Simulation summary

With GGA-PBEsol, we obtain for diffusive transport of silicon in the bulk of rhodium (remark: the same calculation in r2SCAN missed its lab check) a migration barrier of the Si_Rh–V_Rh complex of 1.31 eV.

With HISS, we obtain for an O vacancy near the interface of Al2O3 on In-terminated InP(001) (3.5 Å into the amorphous Al2O3 from interface 1, the upper cation-terminated (001) face of InP against Al2O3, at a site bonded to 3 Al) (remark: one site in one model; shallow levels aren't counted; includes a wider rearrangement of the stack; a lower structure may be missing) a sole stable charge state within the InP band gap of 2 e.

Calculations on the (Al_Ge + Y_Ge) complex in alpha-quartz GeO2 (charge 0, atom: Al with 4 O at 1.70 to 1.87 Å, part of the defect) with HSE06 ΔSCF on r2SCAN geometries (remark: such values missed their lab check, which had only other elements) yield an Al 2p core-level binding energy shift relative to substitutional Al on the Ge site in charge state -1 of 1.66 eV.

With r2SCAN+rVV10, we obtain for the reaction O-H* + Ta(OEt)5 → O-Ta(OEt)4* + EtOH (first ligand exchange) on (101) surface of α-cristobalite SiO2 with 4.9 Q³ silanols per nm² (cell area 1.63 nm²) a saddle-point distance R(H···O) of the bond formed in the reaction of 1.24 Å, a saddle-point distance R(Ta···O) of the bond formed in the reaction of 2.26 Å, a TS bond length of the scissile O-H bond of 1.15 Å and a TS bond length of the scissile Ta-O bond of 2.10 Å.

With GGA-PBEsol, we obtain for the band of the symmetric C-H stretch of CH3 bonded to Si (3 modes per cell) at the reacting site after the step O-H* + SiMe3(NMe2) → O-SiMe3* + HNMe2 on GaAs(110), with one OH on each top Ga and one H on each top As (1.4 nm² cell) (remark: not checked against measurements; the product may have lower forms; rough, from few k-points) an IR band intensity per simulation cell (sum over both field directions parallel to the surface) of 27 km/mol.

With RPBE on rescaled r2SCAN geometries, we obtain for the bound C–vacancy pair, with the vacancy on the N site, in Ti2AlN in #194 (C adjacent to 6 Ti, counting the cost of creating the vacancy, diamond as C source, pure N as sink for the removed atom) (remark: not checked against measurements) an energy of solution ΔE_sol (ZPE not included) of 1.18 eV.

With HSE06 on r2SCAN geometries, we obtain for an H atom (neighbours Zn at 1.68 Å (which has 3 O), Zn at 1.86 Å (4 O); nearest O at 2.66 and 2.69 Å) at interstitial H (charge -1; as H on metal; nearest metals Zn at 1.7 Å, Zn at 1.9 Å, Zn at 2.5 Å, Zn at 2.8 Å and Zn at 3.1 Å) in amorphous mixed oxide of indium, gallium and zinc in the atomic proportions 2:1:3 (remark: such values missed their lab check, which had only other elements; a learned potential made the glass; usually not the lowest form at this charge; includes a lasting rearrangement of the glass) a ²H NMR quadrupolar coupling parameter C_Q of 0.062 MHz and an EFG tensor asymmetry of 0.08.

Calculations on the band of the bend of CH bonded to two C and two Ta (mixed with the skeletal bend at CH bonded to two C and two Ta; the 9th highest in wavenumber of 9 such; one mode per cell) at the reacting site after the step RuCp2 → Ru(C5H5)* + C5H5* on clean Ta(110) (1.2 nm² surface cell) with r2SCAN+rVV10 (remark: the product may have lower forms) yield a participation of the named motion in the band of 52 %.

With HSE06 on r2SCAN geometries, we obtain for densified glassy SiO2 with a single La interstitial (charge 0 e, most stable site in each amorphous cell, cell-averaged) (remark: not checked against measurements; the glass is a bond-switching model; charge or spin leaves the guest in some cells) an E_sol vs. isolated La atom of -3.48 eV.

With r2SCAN-D4/SMD//B3LYP-D4, we obtain for the cleavage of the Si–Si bond in the Si cluster model SiH2(SiH3)-SiH3 by aqueous F⁻ (1 M etchant, no further explicit water, associative path) (remark: this method missed its lab check; no saddle was found, so a constrained structure stands in for it; with so few waters the separated reactants lie too high, so the etchant seems too reactive) a Gibbs free energy of the first transition state (Si-F bond formation) relative to the separated reactants at 25 °C of -2.2 kJ/mol and a Gibbs free energy of TS2 (Si–Si bond cleavage) relative to the separated reactants at 25 °C of 28.3 kJ/mol.

Calculations on the (Al_C + C_i) complex in cubic diamond (C) (most stable geometry for each charge state) with r²SCAN (remark: the spin is unsure) yield a transition level ε(0/−1) measured from the VBM of 1.83 eV, a d(E_T − E_V)/dp, 0/-1 level of 10 meV/GPa and a pressure coefficient of E_C − ε(0/-1) of -5 meV/GPa.

Calculations on an O vacancy with added F near the interface of amorphous Hf0.5Zr0.5O2 on amorphous SiO2 (0.3 Å into the amorphous Hf0.5Zr0.5O2 from interface 1) with r²SCAN (remark: one site in one model; includes a wider rearrangement of the stack; its depth differs with its charge; not checked against measurements) yield an E_b(F) at E_F = E_C of a-Hf0.5Zr0.5O2 (vs. free F atom, E_b > 0 means bound) of 6.67 eV.

With CCSD(T)//ωB97X-D3(BJ), we obtain for gaseous WCl5(NH2) (name: amidopentachlorotungsten) (remark: not checked against measurements) an IP_vert of 10.39 eV, an adiabatic IE of 9.51 eV, an electron affinity at the fixed neutral geometry of 3.52 eV, an adiabatic electron affinity (EA_a) of 3.81 eV and a vertical photodetachment energy of the anion of 3.96 eV.

Calculations on Sb at the Σ19 (116) symmetric tilt grain boundary about [1-10] in bcc Mo (area per solute atom of 0.61 nm²) with r²SCAN (remark: this method missed its lab check) yield a segregation energy at the preferred site with respect to the substitutional position in bulk Mo (negative = exothermic) of -1.21 eV.

With ωB97M-V/SMD//B3LYP-D4, we obtain for the aqueous cleavage of the Ge-Si bond of Ge(SiH3)2(OH)-SiH3 (a cluster model of SiGe) by NH2O⁻ (3 further explicit waters, etchant at 1 mol/L, associative path) (remark: this method missed its lab check; the change with temperature is unreliable; ωB97M-V's barriers for Ge and SiGe are far above those from measured etch rates) a Δ‡G at 80 °C (greatest increase from the reactants or any preceding local minimum) of 94.9 kJ/mol and a base-10 logarithm of the per-bond Eyring rate in s⁻¹ at 80 °C and an etchant concentration of 1 mol L⁻¹ of -1.2.

Calculations on an In atom (bonded to 4 O and 1 H; to 5 O without the defect; 1.92 Å from the defect) at interstitial H (charge -1; as H on metal; nearest metals Ga at 1.7 Å, In at 1.9 Å, In at 2.3 Å, Zn at 3.2 Å and Ga at 3.5 Å) in amorphous mixed oxide of indium, gallium and zinc in the atomic proportions 3:1:2 with r²SCAN (remark: such values missed their lab check, which had only other elements; a learned potential made the glass; usually not the lowest form at this charge) yield a ¹¹⁵In quadrupolar coupling constant C_Q of 170 MHz and an EFG tensor asymmetry of 0.63.

Calculations on the (Ga_Si + S_Si) complex in Si (spin-polarized, total moment 0 μB at charge state +1 and 1 μB at charge state 0) with HSE (remark: from an extrapolated curve; such barriers missed their lab check, and real ones can be far lower) yield a classical barrier to electron trapping by the defect in charge state +1, from configuration-coordinate curves of 0.14 eV.

Calculations on a Si atom (bonded to 3 O at 1.61 to 1.65 Å and 1 Si at 2.41 Å; 1.3 Å from the defect's centre; 3.6 Å into the amorphous SiO2 from the interface at the Si face (0001) of 4H-SiC) at an O vacancy (charge 0; 2.7 Å into the amorphous SiO2 from the interface at the Si face (0001) of 4H-SiC) in a stack of SiO2 on the polar faces of 4H-SiC with HSE06 ΔSCF (remark: atoms' shifts narrowly missed their lab check; one small model of the interface; the frozen core made Si's shifts 12% too large in test molecules; includes this model's interface dipole) yield a Si 2p binding energy shift with respect to the average in the interior of defect-free 4H-SiC of 1.47 eV.

Calculations on a surface Hf atom (bonded to 5 O and H, and to 2 C of the adsorbate; 0.8 Å below the adsorbate-free surface's top heavy atom) beside intact adsorbed ZnEt2 on bare monoclinic HfO2(001) (coverage 0.95 per nm²) with r2SCAN+rVV10 (remark: the surface is metastable, as it has a lower form) yield a minimum Hf–O bond length of 2.00 Å, a distance from Hf to its farthest bonded O neighbor of 2.39 Å, a Hf–H bond length of 2.34 Å, a shortest Hf(surface)–C(adsorbate) bond length of 2.45 Å and a max. Hf-C bond length (substrate-adsorbate) of 2.79 Å.

Calculations on Pb on Ga's site in beta-Ga2O3 in C2/m (on the Ga site with 6 O neighbours at a mean 2.00 Å, net spin 1 μB at charge 0 and 0 μB at charge -1) with DD-r2SCAN (remark: one charge is never the lowest (negative U); the host also self-traps holes; such values missed their lab check) yield a vertical emission energy for radiative hole capture at charge state -1 of 2.87 eV and an E_abs for hole photoemission to the valence band from q = 0 (vertical) of 5.16 eV.

With r²SCAN, we obtain for an O atom (bonded to 2 In, 1 Ga and 1 Zn; 3.79 Å from the defect) at interstitial H (charge +1; as a hydroxyl; nearest metals In at 2.5 Å, Ga at 2.6 Å, In at 2.7 Å, In at 2.7 Å and In at 2.7 Å) in amorphous mixed oxide of indium, gallium and zinc in the atomic proportions 3:1:1 (remark: not checked against measurements; a learned potential made the glass; without the cell's charged background, about 0.2 eV higher per unit of positive charge; with the core hole its sign may differ) an initial-state O 1s binding energy relative to the average for oxygen in the defect-free film of -0.56 eV and an initial-state O 1s core-level binding energy shift relative to the same atom in the defect-free structure of -0.01 eV.

With r2SCAN on HSE06 geometries, we obtain for the Ir_Al defect in alpha-Al2O3 (charge +2, spin 1, about C1 symmetry, nucleus: O with 3 Al at 1.88 to 2.04 Å and 1 Ir at 1.95 Å, 1.95 Å from the atom with the most spin) (remark: the sign means little, as η is near 1) a ¹⁷O nuclear quadrupole coupling e²Qq/h of -5.16 MHz.

Calculations on a surface Al atom (bonded to H and 3 N; 0.1 Å below the adsorbate-free surface's top heavy atom) beside intact adsorbed SiH2I2 on pristine AlN (10-10) facet (θ = 1.08 nm⁻²) with PBEsol ΔSCF on r2SCAN+rVV10 geometries (remark: its lab check passed, but had no case like this; at best metastable, as a reacted form is lower) yield an Al 2p3/2 core-level shift with respect to the substrate line of 0.93 eV.

Calculations on one impact of a neutral 50 eV Ar atom on bare Ge(100)-p(2×2) surface with asymmetric dimers (incidence: normal, aim offset: 0.1 Å from the highest Ge, impact parameters: 0.10 Å (Ge, top) and 1.87 Å (Ge, 1.6 Å below top), slab: 0 K, depth origin: highest host atom (negative = above)) with r2SCAN molecular dynamics (remark: one trajectory, not a mean) yield a total kinetic energy of the slab atoms after 33.7 fs of 42.28 eV, a total kinetic energy of the slab atoms after 47.5 fs of 40.98 eV, a total kinetic energy of the slab atoms after 62 fs of 32.21 eV, a total kinetic energy of the slab atoms after 102.4 fs of 31.50 eV and a total kinetic energy of the slab atoms after 434.3 fs of 3.86 eV.

Calculations on a near-interface Ge dangling bond with three Ge back-bonds at Al2O3/Ge(001) (0.6 Å into the Ge from interface 2, the lower (001) face of Ge against Al2O3, total charge 0, reaction: among the atoms of Ge• + HCl, a step that breaks O-Al, Al-Cl, O-H and Al-Cl and forms Ge-Cl, Ge-H and Al-O) with RPBE (remark: one path at one site in one model; a more direct path may be much lower; more than one step, with one saddle converged; not checked against measurements) yield an E_TS − E_IS of 2.73 eV and an energy of the transition state relative to the final state of 0.77 eV.

With RPBE on r2SCAN geometries, we obtain for interstitial aluminum diffusion in RhSi in #62 (c > a > b) (remark: not checked against measurements) an energy barrier for migration parallel to [010] of 0.27 eV, a migration barrier within the (100) plane of 0.57 eV, a 3D migration barrier of 1.41 eV, a highest saddle-point energy along the Al diffusion path relative to bulk Al of 2.08 eV, a true interstitial energy above the ground-state configuration on a host lattice site of 0.09 eV and a migration barrier for purely interstitial diffusion, without occupying a host lattice site of 1.88 eV.

Calculations on a SiH4 adsorbate on Si-terminated TaSi2(10-12) bearing 15.7 F atoms nm⁻² (supercell area of 1.53 nm²) with rev-vdW-DF2 (remark: the surface itself rearranges; the layer rearranges into a lower form than its reference; an adsorbed state may be short-lived; it may split as it lands; the layer has a lower arrangement that the search missed; the search may have missed a lower arrangement of the layer; may include a further rebuilding of the surface) yield a max. Si-H bond length (adsorbate) of 1.52 Å.

With r²SCAN, we obtain for interstitial H (charge +1) in a-In-Zn-O (cation ratio In:Zn = 5:1) (remark: not checked against measurements; a learned potential made the glass; without the cell's charged background, about 0.2 eV higher per unit of positive charge; with the core hole its sign may differ; some sites include a lasting rearrangement of the glass) an initial-state ΔE_B(O 1s) (mean for non-hydroxyl O within 4 Å of the defect, referenced to the same atoms in the defect-free cell, averaged over 28 sites) of 0.07 eV, a defect-induced change in the average initial-state 1s binding energy of the same non-hydroxyl oxygen atoms within 4 Å of the defect (minimum across 28 sites) of -0.08 eV and an initial-state O 1s ⟨E_B(with defect) − E_B(without defect)⟩ over the same non-OH O atoms within 4 Å of the defect (maximum of 28 sites) of 0.17 eV.

With PBEsol ΔSCF on r2SCAN+rVV10 geometries, we obtain for a C atom (in C12H33N4Zr; bonded to 3 H and C; C-C 1.53 Å; one of 3 alike) of reacted Zr(NEtMe)4 (turned into C12H33N4Zr (with H from the slab, on O)) on β-Si3N4 (0001) with surface densities of 6.0 nm⁻² for OH and 6.0 nm⁻² for NH (θ = 0.67 nm⁻²) (remark: its lab check passed, but had no case like this; the surface is metastable, as it has a lower form; other products may be lower) a C 1s core ionization energy (relative to the vacuum level of the surface with no adsorbate, calibrated using one experimental peak) of 290.03 eV.

Calculations on the O atom (of those within 4 Å) whose 1s level changes most at an O vacancy holding one H (charge -1; with two electrons trapped on metals) in amorphous In-Ga-Zn oxide (In:Ga:Zn = 1:1:4) with r2SCAN ΔSCF (remark: not checked against measurements; a learned potential made the glass; most sites may ionize in a larger cell; some sites include a lasting rearrangement of the glass; most sites are probably less stable than at charge +1) yield a 1σ of the O 1s CLS (N = 22 sites) of 0.54 eV.

With r²SCAN, we obtain for a Ga atom (bonded to 4 O; 3.59 Å from the defect) at interstitial H (charge -1; as H on metal; nearest metals Ga at 1.6 Å, In at 2.5 Å, Ga at 2.7 Å, Ga at 2.8 Å and In at 3.5 Å) in a-In-Ga-O (cation ratio In:Ga = 1:2) (remark: not checked against measurements; a learned potential made the glass; usually not the lowest form at this charge; includes a lasting rearrangement of the glass; without the cell's charged background, about 0.2 eV higher per unit of positive charge; with the core hole its sign may differ) an initial-state Ga 1s binding energy relative to the average for gallium in the defect-free film of -0.35 eV and an initial-state Ga 1s core-level binding energy shift relative to the same atom in the defect-free structure of -0.04 eV.

Calculations on the aqueous equilibrium [Sn(C2O4)(H2O)2] ⇌ [Sn(C2O4)(OH)]⁻ + H2O + H⁺ (ligand, in any protonation state: oxalate) with PBE0-D3(BJ)/SMD//B3LYP-D4 with no outer waters and a literature proton hydration energy (remark: the same calculation in ωB97M-V/SMD missed its lab check; the method's mean absolute error on like measurements is 4.1 log units) yield a pK_a at 25 °C of 4.3.